Computed values

Ga<sub>2</sub>BP<sub>3</sub> [No. 156]
functional: PET-OMat-S (machine-learned potential)
remark: without LO-TO splitting
highest optical phonon frequency at Γ: 711 cm^-1

Sn<sub>2</sub>SrSe<sub>3</sub> [No. 26]
functional: PET-OMAD-S (machine-learned potential)
remark: without LO-TO splitting
highest optical phonon frequency at Γ: 180 cm^-1

NiRb<sub>2</sub>Sb<sub>2</sub> [No. 63]
functional: SevenNet-0 (machine-learned potential)
remark: without LO-TO splitting
highest optical phonon frequency at Γ: 172 cm^-1

W<sub>3</sub>VN<sub>4</sub> [No. 44]
functional: SevenNet-l3i5 (machine-learned potential)
remark: without LO-TO splitting
highest optical phonon frequency at Γ: 568 cm^-1

GaIn<sub>2</sub>Mg<sub>3</sub> [No. 65]
functional: SevenNet-l3i5 (machine-learned potential)
remark: without LO-TO splitting
highest optical phonon frequency at Γ: 197 cm^-1

SnNb<sub>5</sub> [No. 65]
functional: PBEsol
remark: without LO-TO splitting
highest optical phonon frequency at Γ: 251 cm^-1

Zn<sub>3</sub>YMg<sub>3</sub> [No. 176]
functional: PET-OMat-S (machine-learned potential)
remark: without LO-TO splitting
highest optical phonon frequency at Γ: 247 cm^-1

InPdPtLa [No. 187]
functional: PBEsol
remark: without LO-TO splitting
highest optical phonon frequency at Γ: 169 cm^-1